Simulation summary

hexagonal close-packed aluminum, Li_{Al}, substitution level 1/36; r2SCAN (remark: doubtful); N(E) within ~0.4 eV of EF: 0.352 states/eV per atom